First-principles data

compound & method & remark & result \\
\hline
a-SiO$_2$–CaO–ZnO–ZrO$_2$ (63 mol% SiO$_2$, 14 mol% CaO, 12 mol% ZnO, 11 mol% ZrO$_2$) & r2SCAN with HSE06's shift & a learned potential made the glass & calculated Tauc gap 5.81 eV; refractive index at 633 nm 1.628 \\
amorphous Zn80Ga20 oxide & r2SCAN+rVV10 & a learned potential made the glass & density 5.373 g/cm³; Young's modulus 88.3 GPa; mean coordination of the cations 4.10; mean bond length 1.953 Å; formation energy -1.64 eV/atom \\
amorphous Si70Al15B15 oxide & r2SCAN meta-GGA & a learned potential made the glass & static dielectric constant 4.08 \\
a-Si$_{0.62}$B$_{0.32}$Zr$_{0.06}$O$_{0.62}$N$_{0.82}$ & r2SCAN with HSE06's shift & a learned potential made the glass & calculated Tauc gap 4.08 eV; refractive index at 633 nm 1.852 \\
a-Bi$_2$O$_3$–Ta$_2$O$_5$ (50 mol% Bi$_2$O$_3$, 50 mol% Ta$_2$O$_5$) & r2SCAN with HSE06's shift & a learned potential made the glass & refractive index at 633 nm 2.242 \\
a-Ge$_{19}$Te$_{36}$Se$_{45}$ (at.%) & r2SCAN+rVV10 & a learned potential made the glass & density 4.822 g/cm³; Young's modulus 16.0 GPa; mean coordination 2.43; mean bond length 2.513 Å; formation energy -0.0576 eV/atom \\
amorphous Si66B34 oxide & r2SCAN+rVV10 & a learned potential made the glass & density 2.078 g/cm³; Young's modulus 47.6 GPa; mean coordination of the cations 3.65; mean bond length 1.547 Å; formation energy -2.83 eV/atom \\
amorphous Zr50Ti36La14 oxide & r2SCAN+rVV10 & a learned potential made the glass & density 5.124 g/cm³; Young's modulus 123 GPa; mean coordination of the cations 6.38; mean bond length 2.139 Å; formation energy -3.58 eV/atom \\
a-Ta$_2$O$_5$–Bi$_2$O$_3$ (61 mol% Ta$_2$O$_5$, 39 mol% Bi$_2$O$_3$) & r2SCAN+rVV10 & a learned potential made the glass & density 8.224 g/cm³; Young's modulus 71.7 GPa; mean coordination of the cations 5.76; mean bond length 2.112 Å; formation energy -2.52 eV/atom \\
amorphous La50Hf42Pb8 oxide & r2SCAN with HSE06's shift & a learned potential made the glass & calculated Tauc gap 4.47 eV; refractive index at 633 nm 2.099 \\
a-Bi$_2$O$_3$–Nb$_2$O$_5$–TiO$_2$ (32.8 mol% Bi$_2$O$_3$, 23.4 mol% Nb$_2$O$_5$, 43.8 mol% TiO$_2$) & r2SCAN+rVV10 & a learned potential made the glass & density 6.261 g/cm³; Young's modulus 68.1 GPa; mean coordination of the cations 5.61; mean bond length 2.112 Å; formation energy -2.46 eV/atom \\
a-La$_2$O$_3$–Ta$_2$O$_5$–HfO$_2$–PbO (39.7 mol% La$_2$O$_3$, 19 mol% Ta$_2$O$_5$, 33.3 mol% HfO$_2$, 7.9 mol% PbO) & r2SCAN meta-GGA & a learned potential made the glass & static dielectric constant 23.1 \\
a-As$_{20}$S$_{30}$Se$_{50}$ & r2SCAN+rVV10 & a learned potential made the glass & density 3.690 g/cm³; Young's modulus 12.5 GPa; mean coordination 2.20; mean bond length 2.317 Å; formation energy 0.0334 eV/atom \\
a-ZnO–WO$_3$–In$_2$O$_3$ (71 mol% ZnO, 21.5 mol% WO$_3$, 7.5 mol% In$_2$O$_3$) & r2SCAN meta-GGA & a learned potential made the glass & static dielectric constant 17.0 \\
a-SiO$_2$–ZrO$_2$–B$_2$O$_3$ (62.6 mol% SiO$_2$, 25.7 mol% ZrO$_2$, 11.7 mol% B$_2$O$_3$) & r2SCAN meta-GGA & a learned potential made the glass & static dielectric constant 6.26 \\
a-Si$_{0.52}$Y$_{0.38}$Ca$_{0.1}$O$_{1.24}$N$_{0.31}$ & r2SCAN+rVV10 & a learned potential made the glass & density 3.729 g/cm³; Young's modulus 101 GPa; mean coordination of the cations 5.11; mean bond length 2.071 Å; formation energy -2.97 eV/atom \\
a-ZrO$_2$–HfO$_2$–La$_2$O$_3$ (56.5 mol% ZrO$_2$, 30.5 mol% HfO$_2$, 13 mol% La$_2$O$_3$) & r2SCAN meta-GGA & a learned potential made the glass & static dielectric constant 23.7 \\
a-B$_5$C$_{87}$H$_8$ (2.410 g/cm3) & r2SCAN+rVV10 & a learned potential made the glass & Young's modulus 345 GPa; mean coordination 3.27; mean bond length 1.482 Å; formation energy 0.501 eV/atom; pressure 0.65 GPa \\
a-SiO$_2$–K$_2$O–MgO (71.8 mol% SiO$_2$, 17.6 mol% K$_2$O, 10.6 mol% MgO) & r2SCAN meta-GGA & a learned potential made the glass & static dielectric constant 5.81 \\
a-Ta$_2$O$_5$–PbO–Bi$_2$O$_3$ (42.7 mol% Ta$_2$O$_5$, 38.7 mol% PbO, 18.5 mol% Bi$_2$O$_3$) & r2SCAN+rVV10 & a learned potential made the glass & density 8.273 g/cm³; Young's modulus 63.9 GPa; mean coordination of the cations 5.71; mean bond length 2.186 Å; formation energy -2.44 eV/atom \\
a-Al$_{0.5}$Si$_{0.28}$Y$_{0.22}$O$_{1.19}$N$_{0.3}$ & r2SCAN meta-GGA & a learned potential made the glass & static dielectric constant 9.99 \\
a-TiO$_2$–GeO$_2$–Al$_2$O$_3$ (49.7 mol% TiO$_2$, 34.7 mol% GeO$_2$, 15.6 mol% Al$_2$O$_3$) & r2SCAN meta-GGA & a learned potential made the glass & static dielectric constant 12.9 \\
a-Ga$_{15}$Ge$_{34}$S$_{51}$ (at.%) & a learned potential & - & density 3.563 g/cm³; number density 41.66 atoms/nm³; mean coordination 3.086 \\
amorphous Ta61Ti39 oxide & r2SCAN with HSE06's shift & a learned potential made the glass & calculated Tauc gap 4.30 eV; refractive index at 633 nm 2.204 \\